First-principles data

rev-vdW-DF2 gives Mo(C6H6) adsorbed on Mo(110) with an O precoverage of 10.7 nm⁻² (slab area 1.12 × 10⁻¹⁴ cm² per cell) (remark: the layer has a lower arrangement that the search missed) a minimum Mo-Mo bond length between adsorbate and surface of 2.55 Å, a longest Mo-C bond length in the adsorbate of 2.39 Å and a max. C-C bond length (adsorbate) of 1.43 Å.